Q: What does r2SCAN with HSE06 band edges give for the Pd_Zr defect in t-zirconia (remark: a further charge may be stable)?
A: The highest stable defect charge state is 3 e.

Task: estimate the DD-RSH-CAM result for K on Zn's site in Zn4SeS3 (P-43m) (an ordered alloy) (remark: a lower state may be missing; a further charge may be stable; this method missed its lab check).
Answer: highest stable defect charge state 1 e and minimum stable charge state -1 e

Task: estimate the DD-RSH-CAM result for the Cd_Zn defect in ordered Mg0.5Zn0.5Se (#115) (atomically ordered alloy) (remark: a charge may not be stable; a further charge may be stable).
Answer: highest stable defect charge state 2 e and minimum stable charge state 0.00 e

Task: estimate the DD-RSH-CAM result for the Ca_Zr defect in ordered Hf0.5Zr0.5O2 (#2) (atomically ordered alloy).
Answer: highest stable defect charge state 2 e and minimum stable charge state -2 e